First-principles data

Compound & Symmetry & Case & Functional & Result \\
\hline
CuSTl & P4/nmm & element: Cu & a learned potential, harmonic, on a structure that the potential relaxed and DFT didn't & lowest Γ-point optical phonon frequency from a machine-learned potential (negative if imaginary) 36 cm^-1; highest Γ-point phonon frequency without LO-TO splitting (machine-learning potential) 270 cm^-1; lowest cell-doubling zone-boundary phonon frequency (MLIP, imaginary modes shown as negative) 21 cm^-1; largest imaginary phonon frequency from a machine-learning potential (given as negative, 0 if none) 0 cm^-1; maximum phonon frequency (machine-learning potential) 271 cm^-1; mean phonon frequency ⟨ω⟩ (MLIP) 116 cm^-1 \\
InMo$_{3}$Te$_{3}$ & P6$_{3}$/m & element: Te & a learned potential, harmonic, on a structure that the potential relaxed and DFT didn't & lowest Γ-point optical phonon frequency from a machine-learned potential (negative if imaginary) 43 cm^-1; highest Γ-point phonon frequency without LO-TO splitting (machine-learning potential) 271 cm^-1; lowest cell-doubling zone-boundary phonon frequency (MLIP, imaginary modes shown as negative) 24 cm^-1; largest imaginary phonon frequency from a machine-learning potential (given as negative, 0 if none) 0 cm^-1; maximum phonon frequency (machine-learning potential) 279 cm^-1; mean phonon frequency ⟨ω⟩ (MLIP) 144 cm^-1 \\
Ni$_{2}$YZn$_{3}$ & P6/mmm & element: Y & a learned potential, harmonic, on a structure that the potential relaxed and DFT didn't & lowest Γ-point optical phonon frequency from a machine-learned potential (negative if imaginary) 93 cm^-1; highest Γ-point phonon frequency without LO-TO splitting (machine-learning potential) 282 cm^-1; lowest cell-doubling zone-boundary phonon frequency (MLIP, imaginary modes shown as negative) 76 cm^-1; largest imaginary phonon frequency from a machine-learning potential (given as negative, 0 if none) 0 cm^-1; maximum phonon frequency (machine-learning potential) 302 cm^-1; mean phonon frequency ⟨ω⟩ (MLIP) 156 cm^-1 \\
Au$_{2}$PdTa & Pmmn & element: Au & a learned potential, harmonic, on a structure that the potential relaxed and DFT didn't & lowest Γ-point optical phonon frequency from a machine-learned potential (negative if imaginary) 73 cm^-1; highest Γ-point phonon frequency without LO-TO splitting (machine-learning potential) 201 cm^-1; lowest cell-doubling zone-boundary phonon frequency (MLIP, imaginary modes shown as negative) 54 cm^-1; largest imaginary phonon frequency from a machine-learning potential (given as negative, 0 if none) 0 cm^-1; maximum phonon frequency (machine-learning potential) 201 cm^-1; mean phonon frequency ⟨ω⟩ (MLIP) 123 cm^-1 \\
Sc16O21 & P-1 & - & a learned potential, harmonic, on a structure that the potential relaxed and DFT didn't & lowest Γ-point optical phonon frequency from a machine-learned potential (negative if imaginary) 96 cm^-1; highest Γ-point phonon frequency without LO-TO splitting (machine-learning potential) 686 cm^-1; lowest cell-doubling zone-boundary phonon frequency (MLIP, imaginary modes shown as negative) 50 cm^-1; largest imaginary phonon frequency from a machine-learning potential (given as negative, 0 if none) 0 cm^-1; maximum phonon frequency (machine-learning potential) 697 cm^-1; mean phonon frequency ⟨ω⟩ (MLIP) 374 cm^-1 \\
SnSiF6 & P3 & - & a learned potential, harmonic, on a structure that the potential relaxed and DFT didn't & lowest Γ-point optical phonon frequency from a machine-learned potential (negative if imaginary) 49 cm^-1; highest Γ-point phonon frequency without LO-TO splitting (machine-learning potential) 737 cm^-1; lowest cell-doubling zone-boundary phonon frequency (MLIP, imaginary modes shown as negative) 40 cm^-1; largest imaginary phonon frequency from a machine-learning potential (given as negative, 0 if none) 0 cm^-1; maximum phonon frequency (machine-learning potential) 846 cm^-1; mean phonon frequency ⟨ω⟩ (MLIP) 340 cm^-1 \\
CaCu & Pm-3m & - & a learned potential, harmonic, on a structure that the potential relaxed and DFT didn't & lowest Γ-point optical phonon frequency from a machine-learned potential (negative if imaginary) 165 cm^-1; highest Γ-point phonon frequency without LO-TO splitting (machine-learning potential) 165 cm^-1; lowest cell-doubling zone-boundary phonon frequency (MLIP, imaginary modes shown as negative) 47 cm^-1; largest imaginary phonon frequency from a machine-learning potential (given as negative, 0 if none) 0 cm^-1; maximum phonon frequency (machine-learning potential) 214 cm^-1; mean phonon frequency ⟨ω⟩ (MLIP) 122 cm^-1 \\
KNa5B6O12 & C2 & element: Na & a learned potential, harmonic, on a structure that the potential relaxed and DFT didn't & lowest Γ-point optical phonon frequency from a machine-learned potential (negative if imaginary) 25 cm^-1; highest Γ-point phonon frequency without LO-TO splitting (machine-learning potential) 1591 cm^-1; lowest cell-doubling zone-boundary phonon frequency (MLIP, imaginary modes shown as negative) 52 cm^-1; largest imaginary phonon frequency from a machine-learning potential (given as negative, 0 if none) 0 cm^-1; maximum phonon frequency (machine-learning potential) 1594 cm^-1; mean phonon frequency ⟨ω⟩ (MLIP) 527 cm^-1 \\
Br$_{6}$Cs$_{2}$GeSn & P2$_{1}$/m & - & a learned potential, harmonic, on a structure that the potential relaxed and DFT didn't & lowest Γ-point optical phonon frequency from a machine-learned potential (negative if imaginary) 19 cm^-1; highest Γ-point phonon frequency without LO-TO splitting (machine-learning potential) 219 cm^-1; lowest cell-doubling zone-boundary phonon frequency (MLIP, imaginary modes shown as negative) 11 cm^-1; largest imaginary phonon frequency from a machine-learning potential (given as negative, 0 if none) 0 cm^-1; maximum phonon frequency (machine-learning potential) 226 cm^-1; mean phonon frequency ⟨ω⟩ (MLIP) 84 cm^-1 \\
NaWO4H & P-1 & - & a learned potential, harmonic, on a structure that the potential relaxed and DFT didn't & lowest Γ-point optical phonon frequency from a machine-learned potential (negative if imaginary) 66 cm^-1; highest Γ-point phonon frequency without LO-TO splitting (machine-learning potential) 3592 cm^-1; lowest cell-doubling zone-boundary phonon frequency (MLIP, imaginary modes shown as negative) -35 cm^-1; largest imaginary phonon frequency from a machine-learning potential (given as negative, 0 if none) -35 cm^-1; maximum phonon frequency (machine-learning potential) 3619 cm^-1 \\
Al$_{2}$As$_{4}$Ba$_{3}$ & Pnma & - & a learned potential, harmonic, on a structure that the potential relaxed and DFT didn't & lowest Γ-point optical phonon frequency from a machine-learned potential (negative if imaginary) 42 cm^-1; highest Γ-point phonon frequency without LO-TO splitting (machine-learning potential) 378 cm^-1; lowest cell-doubling zone-boundary phonon frequency (MLIP, imaginary modes shown as negative) 28 cm^-1; largest imaginary phonon frequency from a machine-learning potential (given as negative, 0 if none) 0 cm^-1; maximum phonon frequency (machine-learning potential) 380 cm^-1; mean phonon frequency ⟨ω⟩ (MLIP) 152 cm^-1 \\
Li2HgCl4 & I-42m & - & a learned potential, harmonic, on a structure that the potential relaxed and DFT didn't & lowest Γ-point optical phonon frequency from a machine-learned potential (negative if imaginary) 58 cm^-1; highest Γ-point phonon frequency without LO-TO splitting (machine-learning potential) 370 cm^-1; lowest cell-doubling zone-boundary phonon frequency (MLIP, imaginary modes shown as negative) 17 cm^-1; largest imaginary phonon frequency from a machine-learning potential (given as negative, 0 if none) 0 cm^-1; maximum phonon frequency (machine-learning potential) 437 cm^-1; mean phonon frequency ⟨ω⟩ (MLIP) 193 cm^-1 \\